DFT results

Task: estimate the DD-r²SCAN + one-dimensional multiphonon theory with HSE06 coupling result for a vanadium substitutional on Al in wurtzite aluminium nitride (net magnetization 1 μB (q = +1), 2 μB (q = 0)) (remark: other routes probably dominate; depends on where the coupling is taken; such values missed their lab check badly, and real capture can be far faster).
Answer: σ_p(T = 300 K) for direct multiphonon capture of a hole at a defect of charge 0 9.8e-23 cm²